Within r2SCAN, CaF4Sr (space group I41/amd) is found to have a modulus of rigidity of 38.2 GPa, an elastic modulus of 99.1 GPa, a ν of 0.30, a density ρ of 3.82 g/cc, a bulk modulus of elasticity of 81.2 GPa and an elastic anisotropy index Aᵁ of 0.20.
Within r2SCAN+rVV10, Sr2PdSi (space group R3m) is found to have a reflectivity at 450 nm of 45 %, a reflectivity at 550 nm of 46 %, a reflectivity at 633 nm of 64 % and a reflectivity at 650 nm of 66 %.